First-principles data

Crystal; Space group; System; experiment; Theory; Remark; Result
Nd2Ni2In; P4/mbm; -; -; DFT (r2SCAN); -; cell volume per atom 21.5 Å3/atom
Ge3Sb4O12; I-43d; -; -; r2SCAN+rVV10; -; total magnetic moment per atom 0.00 μB per atom
NaZr3N4; Pm-3m; -; -; DFT (r2SCAN); -; "theoretical density 6.17 g/cm^3; energy relative to competing phases 113 meV/atom; E_coh per atom 6.24 eV atom⁻¹; electronic DOS g(EF) 0.13 per eV per atom"
CuGa8(BF4)7F4; P1; -; -; DFT (r2SCAN); the magnetic order is undecided; total magnetic moment per atom 0.04 μB per atom
Y2Te5O13; P-1; -; -; hybrid DFT (HSE06); -; calculated Eg 4.36 eV
AgZn2AlS4; I-42m; -; -; a search for surface states (r2SCAN); may differ on a face or cut of like energy; "calculated band gap narrowing due to unoccupied surface states 0.00 eV; calculated energy by which filled surface states extend into the bandgap 0.24 eV; calculated total in-gap energy width of surface states 0.24 eV"
LiRu3Al4 (011); Pmmm; -; -; DFT (r2SCAN); -; work function 2.98 eV
Pb5Bi2S8; P-3m1; -; -; hybrid DFT (HSE06); -; "calculated smallest valence-to-conduction band separation at the same k-point 0.93 eV; calculated Eg (with SOC) 0.43 eV"
BaEr2CoO5; Immm; neutral oxygen-site vacancy (VO), oxygen chemical potential at its upper limit; -; r2SCAN+U; -; formation enthalpy 5.22 eV
diopside (calcium magnesium metasilicate); -; (110) slab; -; G0W0 from r2SCAN, with the vacuum from r2SCAN; about 0.9 eV more on a face of like energy; "E_vac − E_CBM (G0W0, most stable face) 1.13 eV; G0W0 ionization potential of the most stable surface 9.66 eV"
La2IrGe; P21/m; -; -; DFT (r2SCAN); -; "G 15 GPa; Young's modulus (Y) 43 GPa"
ZrV2Se4; C2/m; -; -; DFT (r2SCAN); -; formation enthalpy -1.24 eV atom⁻¹
Mg5CdS6 (11-21); P31m; -; -; r2SCAN+rVV10; -; surface energy σ 0.91 J/m²
Cu2Al2TeSe3; C2; -; -; HSE06 with spin-orbit coupling where it matters, averaged at 300 K, over all directions; -; average effective mass of holes with the HSE06 hybrid functional 0.73 m0
Ti4Fe2As3; Amm2; -; -; DFT (r2SCAN); -; "G 86 GPa; Young's modulus (Y) 216 GPa"
Pb4Sn11MoTe16; I4/mmm; -; -; r2SCAN+rVV10; -; formation enthalpy -0.26 eV atom⁻¹
Y2CuTe; Cmcm; -; -; DFT (r2SCAN); -; formation enthalpy -0.87 eV atom⁻¹
Ti4TaN4; I4/m; -; -; DFT-PBEsol; -; formation enthalpy -1.70 eV atom⁻¹
AgCuHgSiSe4; I-4; -; -; r2SCAN+rVV10; -; minimum anti-site pair energy 0.08 eV
In2AlAs3 (100); I-4m2; -; -; DFT (r2SCAN); -; surface energy σ 0.65 J/m²
MnP-type rhodium monoarsenide (210); -; -; -; DFT-PBEsol; -; work function 4.96 eV
NaAgTe; Cmcm; NSP calculation; -; r2SCAN+rVV10; -; cell volume per atom 26.6 Å3/atom
Zr3Co8In; P3m1; (10-10) surface, slab: large; -; RPBE; -; RPBE-calculated sulfur adsorption energy ΔE_S* -3.17 eV
MoO(PO4); Cc; -; MoO(PO4) (P4/n): density = 4.06 g/cm³ (single crystal, directly measured density); r2SCAN+U; -; "theoretical density 3.96 g/cm^3; energy relative to competing phases 6 meV/atom"